DFT results

## MoSSe (P-6m2, No. 187), uniaxial [11-20] strain of +1%
rev-vdW-DF2 results
cell parameter a: 3.235 Å
unit-cell parameter c: 12.65 Å
mass per unit volume: 5.959 g/cm³
mean nearest-neighbour (NN) spacing: 2.473 Å
minimum distance from S to its nearest neighbors: 2.422 Å
longest S bond length in the first coordination shell: 2.431 Å

## ordered ZnS0.5Se0.5 (P3m1, No. 156), uniaxial [11-20] strain of +1.5%
r2SCAN meta-GGA results
cell parameter a: 3.903 Å
unit-cell parameter c: 25.51 Å
mass per unit volume: 4.724 g/cm³
mean nearest-neighbour (NN) spacing: 2.368 Å
minimum distance from Zn to its nearest neighbors: 2.330 Å
longest Zn bond length in the first coordination shell: 2.462 Å

## Al5BN6 (P3m1, No. 156), at a pressure of 2.5 GPa
r2SCAN meta-GGA results
cell parameter a: 3.021 Å
unit-cell parameter c: 14.56 Å
mass per unit volume: 3.314 g/cm³
mean nearest-neighbour (NN) spacing: 1.795 Å
minimum distance from N to its nearest neighbors: 1.510 Å
longest N bond length in the first coordination shell: 1.896 Å

## Sr3Hf2SnO9 (P-3m1), -0.8% biaxial strain in the (0001) plane
DFT (PBEsol) results
cell parameter a: 5.729 Å
unit-cell parameter c: 7.120 Å
mass per unit volume: 7.241 g/cm³
mean nearest-neighbour (NN) spacing: 2.200 Å
minimum distance from Hf to its nearest neighbors: 2.035 Å
longest Hf bond length in the first coordination shell: 2.039 Å